Within Boltzmann equation in r2SCAN+U, with Ra's mass set to 137.3, Ra<sub>2</sub>U<sub>2</sub>O<sub>7</sub> in Imma (temperature: 600, mass of: Ra, mass: 137.3) (remark: without scattering by spins) is found to have an orientation-averaged phonon thermal conductivity at 600 K from the Boltzmann transport equation using r²SCAN+U and a modified mass for one element of 1.32 W m⁻¹ K⁻¹, a maximum directional κ<sub>lat</sub> at T = 600 K from the phonon BTE with r²SCAN+U force constants and an artificial mass for one element of 1.36 W m⁻¹ K⁻¹, a lattice thermal conductivity along the least conductive direction at 600 K (BTE, r2SCAN+U, atomic mass of one element modified) of 1.27 W m⁻¹ K⁻¹, a ratio of κ<sub>ph</sub> in the most conductive direction to that in the least conductive at 600 K with one element assigned a different mass (BTE, r2SCAN with Hubbard U) of 1.07, a mean lattice thermal conductivity κ<sub>l</sub> at 600 K with all elements monoisotopic and one assigned a different mass (Boltzmann transport, r2SCAN with a Hubbard U) of 1.32 W m⁻¹ K⁻¹ and a κ<sub>lat</sub>(600 K) along the a axis from the BTE with r2SCAN+U force constants and mass substitution on one element of 1.27 W m⁻¹ K⁻¹.

the cesium zinc antimonide CsZn2Sb2 in #139 (spin-orbit: if heavy) was studied in the bands' velocities (r2SCAN, with PBEsol's spin-orbit correction), where its ħω_p (r2SCAN, incl. any SOC correction) equals 3.69 eV.